Simulation summary

Task: estimate the r²SCAN molecular dynamics result for the recoil ejection of H2S from the surface of monolayer of MoS2, then modified (added H: 8.6 per nm²) (kick along the outward normal to the group H2S as a whole, which has 1 S-Mo bond to the surface and whose S lies 0.66 Å below the highest atom, 1.40 nm² cell at 0 K, one trajectory after a recoil of 0.1942 eV).
Answer: mag. moment on the H2S (atomic spheres, 57.99 fs) 0.00 μ_B, mag. moment on the H2S (atomic spheres, 130.59 fs) 0.00 μ_B, mag. moment on the H2S (atomic spheres, 185.59 fs) 0.00 μ_B, mag. moment on the H2S (atomic spheres, 225.19 fs) 0.00 μ_B, mag. moment on the H2S (atomic spheres, 260.39 fs) 0.00 μ_B and mag. moment on the H2S (atomic spheres, 297.79 fs) 0.00 μ_B

Task: estimate the r²SCAN+rVV10 result for the reaction Se (adatom) + Si (top layer) → Se (top layer) + Si (adatom) (an adatom's exchange into the top layer) on clean Si0.75Ge0.25(001)-(2×1) at the in-plane lattice constant of Si (−1.0% strain) (2.36 nm² slab cell) (remark: not checked against measurements; a bare dimer is flat rather than buckled in some state; one random arrangement of the alloy).
Answer: activation energy E_a 1.68 eV and reverse activation barrier E_a(rev) 1.28 eV

Q: What does DFT-r2SCAN give for a Ga atom (bonded to 5 O at 1.85 to 2.05 Å) in amorphous GaZnO_x (Ga/Zn = 1/1) (melt-quench model no. 8, without defects) (remark: such values missed their lab check; a learned potential made the glass)?
A: The C_Q (e²qQ/h) of ⁷¹Ga is 9.5 MHz and the η (EFG) is 0.10.

Task: estimate the HISS result for the Nb_Hf-Si_Hf complex in m-HfO2 (N↑ − N↓ equivalent to 1 μB at q = +2 and 0 μB at q = +1) (remark: the same atoms are lower as another defect; the host also self-traps holes; such barriers missed their lab check, and real ones can be far lower).
Answer: classical barrier for hole capture at charge state +1 (configuration-coordinate diagram) 0.04 eV and Marcus hole-capture barrier, q = +1 0.05 eV

Q: What does PBEsol on r²SCAN geometries give for substitutional boron on an tantalum site in a-Ta4N (unweighted average over sites) (remark: not checked against measurements; a learned potential made the glass; some hops differ from the host atom's; sites were chosen for an easy hop of the host's atom)?
A: The binding energy of the solute–V_Ta pair at neighbouring sites (positive = bound) is -0.63 eV and the ΔQ relative to Ta self-diffusion (ΔE_m − E_b, vacancy mechanism, E_b > 0 for attraction) is 0.89 eV.

Q: What does r²SCAN+rVV10 give for the etch step (*N)2(*NH)SiF + HCl(g) → (*N)(*NH)SiClF + *NH (HCl breaking the Si-N back bond (to *N)) on F/NH-terminated β-Si3N4(0001) (6.0 F/nm², 6.0 NH/nm²) (periodic slab with a lateral area of 1.50 nm²) (remark: one edge is a state of the slab's back)?
A: The slab valence band maximum (VBM) including surface states, relative to vacuum, before reaction is -6.26 eV and the vacuum-aligned LUMO level of the starting slab is -1.67 eV.

Q: What does optB86b-vdW on r²SCAN geometries give for Ca migration by the vacancy mechanism in Al (space group Fm-3m) (on Al's site, paired with a vacancy of Al) (remark: not checked against measurements)?
A: The E_m (3D) is 0.51 eV, the highest saddle-point energy for solute jumps, relative to the most stable solute–vacancy pair is 0.16 eV and the vacancy–solute binding energy, positive for attraction is 0.17 eV.

Task: estimate the DFT-r2SCAN result for oxygen vacancy with incorporated sulfur near the interface between amorphous HfO2 and the amorphous In2O3 beneath it (depth in a-HfO2 = 5.4 Å, relative to interface 1) (remark: one site in one model; a metastable level in HSE06; includes a wider rearrangement of the stack; an unsure charge correction; the same calculation in HSE06 missed its lab check).
Answer: defect level (+3/+2) above E_V of a-In2O3 0.52 eV

Task: estimate the RPBE ΔSCF on r²SCAN+rVV10 geometries result for an N atom (in C6H18HfN3; bonded to 2 C and Hf, and to Ti of the surface; one of 2 alike) of reacted HfCp(NMe2)3 (split into C6H18HfN3 (on Si and Ti) and C5H5 (on Ti)) on bare C54-TiSi2(001) (coverage 0.64 per nm²) (remark: its lab check passed, but had no case like this; the thin slab distorts; the surface is metastable, as it has a lower form; other products may be lower).
Answer: binding energy of the N 1s photoemission line (zero at the Fermi level, calibrated using one measured line) 398.39 eV

Q: What does DFT-r2SCAN give for a Ga atom (bonded to 4 O; to 5 O without the defect; 3.85 Å from the defect) at an O vacancy holding two H (charge 0; as two H on metals; the missing O was bonded to 3 Ga; nearest metals Ga at 1.9 Å, Ga at 2.1 Å, Ga at 2.6 Å, Ga at 3.0 Å and Ga at 3.4 Å) in amorphous GaZnO_x (Ga/Zn = 5/1) (remark: not checked against measurements; a learned potential made the glass; with the core hole its sign may differ)?
A: The initial-state Ga 1s binding energy relative to the average for gallium in the defect-free film is 0.38 eV and the initial-state chemical shift of the Ga 1s XPS binding energy from the same atom's defect-free value is -0.12 eV.

Task: estimate the RPBE result for N_S in tungstenite (WS2) (space group P6_3/mmc) (C_3v-symmetric center with charge 0, 2H host at measured lattice parameters).
Answer: interatomic distance d_N–W from the defect N, averaged over 3 adjacent W atoms 2.024 Å

Q: What does optB88-vdW//rev-vdW-DF2 give for the reaction tmeda* → CH3N(CH3)CH2CHN(CH3)CH3* + H* on Al-terminated NiAl(100) (tmeda: tetramethylethylenediamine) (remark: not checked against measurements)?
A: The reaction energy at infinite separation of the adsorbed species is -0.73 eV.

Q: What does PBEsol on r²SCAN geometries give for Re_Mo in MoN (space group Pnma) (remark: not checked against measurements; the perfect host can distort, which makes this less sure)?
A: The Re impurity formation energy, referenced to bulk Re and bulk Mo is 1.37 eV.

Task: estimate the r²SCAN+rVV10 result for an unsupported (0001) slab of corundum-type α-Al2O3 (space group R-3c) containing 7 cation layers (indexed on a 4.8 × 4.8 × 13.0 Å cell, 2×2 cell, bare, doped with 2 N for O and 1 O vacancy per 78 Å² cell, dopants in the outermost cation layer) (remark: not checked against measurements; the k-mesh can miss a band edge).
Answer: ionization energy of the surface near the dopants 5.20 eV, IP (far surface) 4.61 eV, electron affinity (EA) at the face closest to the dopants 2.12 eV, EA (far face) 1.52 eV and theoretical band gap E_g (counting any surface states) 3.08 eV

Task: estimate the rev-vdW-DF2 result for an ordered monolayer of the amine C8H19N (R-NH2 → RNH2*, R = octyl) on clean Cu(110) single-crystal surface (5.58 molecules/nm², 1 per cell) (remark: this kind of calculation missed its lab check; such tilts were far too large).
Answer: chain tilt angle from the surface normal 4 deg

Task: estimate the BEEF-vdW on rev-vdW-DF2 geometries result for an ordered monolayer of the thiol C11H22S (R-SH → RS* + H*, R = undec-10-enyl, H* on a surface anion) on bare monoclinic ZrO2(-111) (remark: this kind of calculation missed its lab check; at one density or more, protons moved, so the layer isn't quite the equation's product).
Answer: surface coverage giving the lowest energy per molecule, out of 2.25 and 4.51 2.25 molecules/nm²

Task: estimate the DFT-r2SCAN result for Hf_Al in luzonite AlGa3As4 (alloy with an ordered atomic arrangement).
Answer: N_unpaired (q = +1) 0.0, N_unpaired (q = 0) 1 and local magnetic moment on the Hf atom in charge state 0, within its PAW sphere 0.44 μ_B

Task: estimate the DD-PBE0 on HSE06 geometries result for the C_Si-S_O complex in low quartz (SiO2) (charge +1, spin 1/2, about C1 symmetry, nucleus: O with 2 Si at 1.61 Å, 3.29 Å from the atom with the most spin).
Answer: Fermi contact hyperfine coupling a_iso of ¹⁷O -6.71 MHz, anisotropic ¹⁷O hyperfine coupling constant b (A∥ = a + 2b) -1.60 MHz, ¹⁷O C_Q -5.38 MHz and net unpaired spin inside the atomic Voronoi polyhedron 0.015 electrons

Task: estimate the harmonic transition-state theory on r²SCAN+rVV10//rev-vdW-DF2 result for the reaction Mo(CH2CHCH2)Cp(CO)2* → Mo(CH2CHCH2)Cp(CO)* + CO* on Mo(110) precovered with 11.4 O per nm² (simulation cell of 1.75 nm² in the surface plane) (remark: the same calculation in rev-vdW-DF2 missed its lab check on clean surfaces' barriers; the layer rearranges into a higher form than its reference, and a lower one may exist; the layer has a lower arrangement that the search missed; only an estimate, as no saddle converged; may be too fast, as any rise to the separated fragments isn't counted).
Answer: log10 of the forward rate constant in s⁻¹ at 200 °C -0.3, log10 of the forward rate constant in s⁻¹ at 300 °C 1.8 and log10 of the forward rate constant in s⁻¹ at 400 °C 3.3

Q: What does rev-vdW-DF2 give for the reaction CH2CHC* + O* → CHCHC* + OH* on Pt(111)?
A: The length of the breaking C-H bond in the transition state is 1.32 Å, the H···O distance in the TS geometry (bond making) is 1.28 Å, the transition-state imaginary-mode wavenumber with immobile slab atoms, sign dropped is 1335 cm⁻¹, the net Bader charge on the adsorbate in the activated complex is -0.72 e and the ZPE(TS) − ZPE(reactant state) is -0.15 eV.

Task: estimate the optB88-vdW//rev-vdW-DF2 result for CH2OH adsorbed on the (10-15) surface of ruthenium precovered with 2.2 tmm per nm² (1.35 nm² cell, tmm: trimethylenemethane) (remark: the same calculation in rev-vdW-DF2 missed its lab check on clean surfaces; the layer rearranges into a lower form than its reference; the search may have missed a lower arrangement of the layer).
Answer: reaction energy to form it from the gases CH4, H2O and H2 0.77 eV and adsorption energy penalty vs. the clean surface (positive = weaker binding) 0.43 eV

Q: What does LAK on r²SCAN+rVV10 geometries give for tungsten-doped 2H-MoTe2 (P63/mmc) at a doping level of 5.4×10²⁰ atoms/cm³ (4.17% Mo-site substitution) (periodically doped bulk layered solid, neutral dopants, cell held at the pristine r2SCAN+rVV10 size and shape, no spin-orbit interaction) (remark: not checked against measurements)?
A: The E_K − E_c in the undoped host is 0.172 eV, the variation with doping of E_c,K − E_CBM is 0.000 eV, the valence-band maximum minus the K valence-valley energy, undoped host is 0.025 eV and the change on doping in the depth of the valence valley at K below the valence band edge is -0.006 eV.

Task: estimate the binary-encounter-Bethe (BEB) theory on G0W0 levels//ωB97X-D3(BJ) result for gaseous GeHF (name: fluorogermylene) (remark: not checked against measurements).
Answer: total EI cross section (70 eV) 4.97 Å², total EI cross section (100 eV) 4.86 Å², total EI cross section (200 eV) 3.93 Å², total EI cross section (500 eV) 2.36 Å² and total EI cross section (1000 eV) 1.44 Å²

Task: estimate the RPBE//rev-vdW-DF2 result for the reaction Rh(acac)3* + O* → Rh(acac)2* + CH3C(O)2CHC(CH3)O* on Rh(100) (acac: acetylacetonate) (remark: this method puts whole depositions too far uphill).
Answer: reaction energy at infinite separation of the adsorbed species -0.04 eV

Q: What does DFT (LDA) give for wurtzite ZnO with germanium substituted on 4.17% of cation sites and a compensating cation-vacancy concentration of 4.17% of cation sites (zero stress, single Zn44Ge2O48 SQS, lowest-energy unconstrained switching path found, 48 f.u. reversed) (remark: not checked against measurements)?
A: The barrier height for polarization switching is 42.1 meV per formula unit.

Q: What does DFT-r2SCAN give for an O atom (bonded to 2 In, 1 Ga and 1 Zn at 1.91 to 2.17 Å) in amorphous InGaZnO_x (In/Ga/Zn molar ratio 1/1/2) (melt-quench model no. 7, without defects) (remark: such values missed their lab check; a learned potential made the glass)?
A: The ¹⁷O quadrupole coupling C_Q (eQV_zz/h) is -1.02 MHz and the η (EFG) is 0.53.

Q: What does HSE06 on r²SCAN+rVV10 geometries give for GaS, 4 layers, AbbA CaaC BccB CbbC stacking order (registry given bottom first, anions in caps) (remark: not checked against measurements)?
A: The change in average atomic-site electrostatic potential from layer 1 to layer 2 (numbered from the bottom up) is 14.0 mV, the change in average atomic-site electrostatic potential from layer 2 to layer 3 (numbered from the bottom up) is 7.3 mV and the change in average atomic-site electrostatic potential from layer 3 to layer 4 (numbered from the bottom up) is -7.0 mV.

Task: estimate the DFT-HSE06 result for Cr_Ge in Ge-I (at the experimental lattice, charge 0, S = 1, approximate Td symmetry) (remark: may be spin-contaminated).
Answer: N↑ − N↓ summed over all Cr atoms 3.57 electrons and N↑ − N↓ summed over all Ge atoms -1.57 electrons

Task: estimate the rev-vdW-DF2 result for an ordered monolayer of the phosphonic acid C8H19O3P (R-PO(OH)2 → RPO3* + H2, R = octyl) on clean Ni(111) single-crystal surface (3.21 molecules/nm², 1 per cell) (remark: this kind of calculation missed its lab check; such changes were mostly too negative).
Answer: work function shift relative to the uncoated surface -0.99 eV

Q: What does RPBE//rev-vdW-DF2 give for the surface step CH2C(C)CH* → CH2CC* + CH* on Al-terminated ZrAl3(110) with the D0₂₃ structure?
A: The activation energy from the adsorbed reactant is 1.55 eV.

Task: estimate the PBE0-D3(BJ) on r²SCAN+rVV10 geometries result for one triplet O2 molecule in non-crystalline MgAl2O4 (most favorable site in one cell, center to nearest glass atom 2.22 Å before insertion, shortest contact after insertion 2.44 Å for O–O) (remark: not checked against measurements; a learned potential made the glass; the search can miss sites where the gas takes an electron or reacts).
Answer: gas insertion energy E_ins (w.r.t. the free gas, negative for binding) 1.62 eV

Task: estimate the ωB97M-V/SMD//B3LYP-D4 result for the Ti–O scission reaction between H3PO4 and a water-solvated titanium silicate cluster (Ti(OH)3-OSi(OH)3) (3 added explicit waters, c(etchant) = 1 mol/L, via initial addition of the new group to the metal) (remark: this method missed its lab check; includes the metal's uptake of water; the metal may hold too few waters; forms with a further bridge, which can be much lower, were left out).
Answer: Gibbs free energy of the third intermediate (bond intact, new non-water ligand on the metal) relative to the separated reactants at 25 °C -8.2 kJ/mol, free energy of the Ti–O bond-breaking transition state TS4 relative to the isolated reactants at 25 °C 5.2 kJ/mol and free energy of the product complex with respect to the isolated reactants at 25 °C -20.6 kJ/mol